[r2SCAN solubility by mass action in a pair-diffusion simulation] 20 nm of Si with 1×10²¹ cm⁻³ P on 1×10¹⁸ cm⁻³ B, after 0.0031 s at 1250 °C: active dopant concentration at the surface = 33.8 10¹⁹ cm⁻³